{"compound": "adsorbate-free cubic-phase TaN(100) with structural distortion", "system": "surface Ta atom (bonded to 5 N, and to F of the adsorbate; 0.7 Å below the adsorbate-free surface's top heavy atom) beside intact adsorbed CHF3, adsorbed at a surface density of 0.65 × 10¹⁴ per cm²", "method": "r2SCAN+rVV10", "remark": "the thin slab distorts; the surface is metastable, as it has a lower form", "shortest Ta–N bond [Å]": 2.15, "d_max(Ta–N) [Å]": 2.30, "Ta–F bond length to the adsorbate [Å]": 2.47}